First-principles data

HSE06+SOC predicts that CB electrons in MgTe2O5 (Pbcn) has a maximum PF/τ at 300 K with a Seebeck coefficient of at least 100 μV/K in magnitude of 7.2 ×10¹⁰ W/(m K² s).

r2SCAN+SOC gives CB electrons in Na3LiP2O7 (C222_1) a peak τ-scaled power factor σS²/τ at 300 K of 3.1 ×10¹⁰ W/(m K² s), a peak τ-scaled power factor σS²/τ at 600 K of 8.6 ×10¹⁰ W/(m K² s) and a peak τ-scaled power factor σS²/τ at 900 K of 16 ×10¹⁰ W/(m K² s).

HSE06+SOC predicts that mobile holes (h⁺) in CuAu-ordered Ga2SbAs has a maximum PF/τ at 300 K with a Seebeck coefficient of at least 100 μV/K in magnitude of 4.2 ×10¹⁰ W/(m K² s), a maximum PF/τ at 600 K with a Seebeck coefficient of at least 100 μV/K in magnitude of 16 ×10¹⁰ W/(m K² s) and a maximum PF/τ at 900 K with a Seebeck coefficient of at least 100 μV/K in magnitude of 35 ×10¹⁰ W/(m K² s).

HSE06+SOC predicts that CB electrons in La2ScRhO6 (P2_1/c) has a peak τ-scaled power factor σS²/τ at 300 K of 24 ×10¹⁰ W/(m K² s), a peak τ-scaled power factor σS²/τ at 600 K of 51 ×10¹⁰ W/(m K² s) and a peak τ-scaled power factor σS²/τ at 900 K of 69 ×10¹⁰ W/(m K² s).